Computed values

With DFT-r2SCAN, we obtain for YCuSe₂ (No. 10) a bulk modulus of 60 GPa. With HSEsol, we obtain for ordered CdS₀.₅Te₀.₅ (No. 31) a calculated smallest direct gap of 1.093 eV. With optPBE-vdW, we obtain for the (112̄0) face of CoPd₂Ni₄ (No. 160) (film 6.4 angstroms in thickness) a work function of 4.78 eV. Calculations on Y2MnZrS6 (R3) with DFT-PBEsol yield a largest spin moment on one atom of 4.157 μB. With PET-OMat-S (machine-learned potential), we obtain for La₃Co₂Si₂N₃ (No. 139) a volume of 16.0 Å³ per atom. Calculations on a tin-on-indium substitution (SnIn) (site 1 of 3) in AuInBi (No. 156) (site fraction 1/12) with DFT-PBEsol yield a density of states within about 0.4 eV of the Fermi level of 0.388 states/eV per atom. Calculations on a neutral Se-on-S antisite (site 3 of 3) in TiPt4S3Se7 (P3m1) (45-atom cell) with r2SCAN+D3(BJ) yield a mean outward shift of the defect site's first shell of neighbours of 0.044 Å and a largest shift of a host atom of 0.057 Å. Calculations on the (001) face of La₂NiAgZn (No. 11) (film 13.8 angstroms in thickness) with r2SCAN+rVV10 yield a work function of 3.00 eV. Calculations on a neutral selenium-site vacancy (VSe) (site 2 of 7) in MgZn₆Se₇ (No. 160) (calculated in a cell of 42 atoms) with B1WC yield a calculated widest gap near the Fermi level of 2.225 eV and a calculated gap between filled and empty levels of 2.225 eV. With DFT-PBEsol, we obtain for the (112̄0) face of Ag₂Cu₇ (No. 148) (film 9.1 angstroms in thickness) a surface energy of 1.52 J/m². Calculations on a (10-10) film of Hf2Ni4ZnIn (about 7 Å thick, with Pd for the outermost Ni) with DFT-HSE06 yield a work function of 3.91 eV. With vdW-DF-cx, we obtain for CsTaSBr4 (C2) a hole mass (harmonic mean over directions) of 1.465 m_e.